Q: What does r2SCAN meta-GGA give for GeSi3C4 (P-4m2) (+1.5% uniaxial strain along [001])?
A: The static dielectric constant is 10.1.

Q: What does r2SCAN meta-GGA give for CaZnAl (P4/nmm) (remark: doubtful)?
A: The unscreened plasma energy averaged over polarisation directions is 4.787 eV, the bare in-plane plasma frequency ωp,ab is 5.579 eV, the intraband plasma energy for polarisation parallel to the c axis is 2.547 eV and the c-axis resistivity scaling figure of merit (ρ0λ) is 46.35 10⁻¹⁶ Ω m².

Task: estimate the MACE-MPA-0 (machine-learned potential) result for Sc3Ni2Zn (P4/mmm).
Answer: volume 16.8 Å^3/atom

Q: What does r2SCAN meta-GGA give for MoW3O6 (R3)?
A: The ΔHf is -1.73 eV/atom.

Q: What does SevenNet-0 (machine-learned potential) give for AlLaSn (I4/mmm)?
A: The ΔHf is -0.63 eV/atom.

Q: What does PET-OMat-S (machine-learned potential) give for MgTi2Mo (P4/mmm)?
A: The volume is 18.0 Å^3/atom.

Task: estimate the PBEsol+D3(BJ) result for ordered AlP0.5As0.5 (P-4m2) (under 2 GPa pressure).
Answer: volume 20.6 Å^3/atom

Task: estimate the PET-OMat-S (machine-learned potential) result for Nb5Pt (Cmmm).
Answer: GH 53.01 GPa, polycrystalline Young's modulus (Hill) 145.4 GPa, νH 0.371, longitudinal wave speed cL in a polycrystal 5.020 km s⁻¹, transverse sound velocity vt of the polycrystalline aggregate 2.271 km s⁻¹ and Debye temperature from elastic constants 292.2 K

Q: What does HSE06 hybrid DFT give for Ba2TaS2Se2 (I4/mmm)?
A: The theoretical bandgap is 0.00 eV.

Q: What does SCAN give for BaIrBr6 (R-3m)?
A: The density of electronic states g(E) within roughly 0.2 eV on either side of the Fermi level is 0.795 states/eV per atom.

Q: What does r2SCAN meta-GGA give for CdPb3Se4 (Pm-3m)?
A: The density of electronic states g(E) within roughly 0.4 eV on either side of the Fermi level is 0.116 states/eV per atom and the maximum zone-centre vibrational frequency of the computational cell is 97.43 cm-1.

Q: What does SevenNet-l3i5+D3(BJ) (machine-learned potential) give for ordered Ba0.5Sr0.5CaSi (Pmn21)?
A: The GH is 17.97 GPa, the polycrystalline Young's modulus (Hill) is 46.13 GPa, the νH is 0.283, the longitudinal wave speed cL in a polycrystal is 4.258 km s⁻¹, the transverse sound velocity vt of the polycrystalline aggregate is 2.341 km s⁻¹ and the Debye temperature from elastic constants is 248.7 K.

Task: estimate the PET-OMAD-S (machine-learned potential) result for In2GaP3 (I-4m2) ((001) in-plane biaxial strain of -1.5%).
Answer: lattice thermal conductivity at 300 K, averaged over x, y and z 34.88 W m⁻¹ K⁻¹, κph(300 K) perpendicular to the c axis 38.21 W m⁻¹ K⁻¹ and mean κ_lat of the monoisotopic crystal at T = 300 K 35.57 W m⁻¹ K⁻¹

Q: What does DFT (PBEsol) give for TiNbC2 (Pmm2) (on the lattice of WNbC2)?
A: The frequency of the lowest Γ-point optical mode (negative values denote imaginary frequencies) is 58.19 cm-1.

Q: What does r2SCAN meta-GGA give for TaRh2 (Cmmm) ((001) in-plane biaxial strain of +1.6%)?
A: The longest center-to-vertex distance in the Ta coordination polyhedron is 3.076 Å and the εzz (z normal to the (001) plane) is -1.590 %.

Task: estimate the rVV10 result for ordered In0.25Ga0.5Al0.25As (I-42m).
Answer: ΔHf -0.32 eV/atom

Q: What does DFT (PBEsol) give for SnPb2O6 (C2/m)?
A: The volume is 14.1 Å^3/atom.

Task: estimate the TASK result for Cs2AgAuTiS4 (C222).
Answer: directionally averaged hole effective mass (harmonic mean) 0.771 m_0

Q: What does r²SCAN+D3(BJ) give for AgGeSeS2 (C2/m) ((001) in-plane biaxial strain of -1.5%) (remark: without LO-TO splitting)?
A: The highest-frequency Γ mode without LO–TO splitting is 412 cm-1.

Q: What does r²SCANh give for stannite-type CuZn2InS4 (under uniaxial strain of +0.8% in the [110] direction)?
A: The theoretical bandgap is 1.89 eV.

Q: What does DFT (PBEsol) give for CaMgLaWO6 (Cm)?
A: The ΔHf is -2.65 eV/atom.

Q: What does HSE06+D3(BJ) give for MoOCl4 (I4)?
A: The volume is 23.2 Å^3/atom.

Task: estimate the r2SCAN meta-GGA result for W2RuNi (P4/mmm).
Answer: density of electronic states g(E) within roughly 0.2 eV on either side of the Fermi level 0.521 states/eV per atom, ⟨vF⟩ 5.309 10⁵ m/s, unscreened plasma energy averaged over polarisation directions 5.850 eV, bare in-plane plasma frequency ωp,ab 5.974 eV, intraband plasma energy for polarisation parallel to the c axis 5.593 eV and directionally averaged resistivity–mean free path product 9.291 10⁻¹⁶ Ω m²

Q: What does BEEF-vdW give for Pt7Ni2 (P-31m) (at 5 GPa)?
A: The density of electronic states g(E) within roughly 0.2 eV on either side of the Fermi level is 1.556 states/eV per atom and the largest single-site spin moment (m_max) is 0.918 μB.

Q: What does DFT (PBEsol) give for Tl3PS3 (R3m)?
A: The ΔHf is -0.33 eV/atom.

Q: What does HSE06 hybrid DFT give for Li2CsCl3 (Immm) (keeping the Li2TlCl3 lattice)?
A: The theoretical minimum direct band gap is 6.912 eV.

Task: estimate the r2SCAN meta-GGA result for SrCaAuCu (Amm2).
Answer: resistivity ρ at 300 K 16.8 μΩ·cm

Task: estimate the r2SCAN meta-GGA result for SrAgIn2 (R3m).
Answer: volume 28.7 Å^3/atom

Q: What does rVV10 give for SiH3I (Pmn21) (remark: without LO-TO splitting)?
A: The highest-frequency Γ mode without LO–TO splitting is 2191 cm-1.

Q: What does r²SCAN+SOC give for ZrMo2AlN4 (P3m1)?
A: The ΔHf is -0.75 eV/atom.

Task: estimate the DFT (PBEsol) result for ordered BaSe0.5Te0.5 (P4/mmm) (remark: without LO-TO splitting).
Answer: highest-frequency Γ mode without LO–TO splitting 123 cm-1

Task: estimate the HSE06 hybrid DFT result for ordered MgSbS2Br0.5Cl0.5 (Cm).
Answer: ΔHf -1.02 eV/atom